PBE predicts that Cs6O2ICl(11-20) in P-6m2 (8.1 Å thick) has an ionization energy of 2.57 eV.
rev-vdW-DF2 gives Sn2Re2AsS7 in P3m1 (two solute atoms near each other) a density of states within about 0.4 eV of the Fermi level of 0.318 states/eV per atom.